DFT results

Crystal, Space group, Case, Functional, Nuclear quadrupole coupling constant (NQCC) of gallium-69 [MHz], Asymmetry parameter η, N↑ − N↓ in the atom's Voronoi cell [electrons], PAW-sphere p spin population of the atom [electrons], d-orbital spin population in the atom's PAW sphere [electrons]
β-Ga₂O₃, "C2/m, #12", "complex of a Sn dopant on a Ga site and a Zn dopant on a Ga site (Sn_Ga–Zn_Ga), charge +1, spin 1/2, on the Ga site with 4 O at a mean 1.84 Å and the Ga site with 6 O at a mean 2.00 Å, about Cs symmetry, nucleus: Ga with 4 O at 1.83 to 1.87 Å, 4.44 Å from the atom with the most spin, mean of 2 alike", HSE06, -15.1, 0.87, 0.001, 0.001, 0.001